{"formula": "SnGe2O6", "sg": "C2/c", "xc": "r²SCAN shifted to the HSE06 gap", "static refractive index n(0)": 1.76, "ε_∞": 3.09, "refractive index n (λ = 589 nm)": 1.78, "long-wavelength Δn": 0.023, "birefringence Δn at 589 nm": 0.024, "Abbe value": 41}
{"formula": "UFeGa5", "sg": "P4/mmm, No. 123", "xc": "r2SCAN meta-GGA", "d_NN(Fe–Ga) [Å]": 2.49, "minimum Ga–Ga interatomic distance [Å]": 2.62, "d_NN(U–Ga) [Å]": 2.99}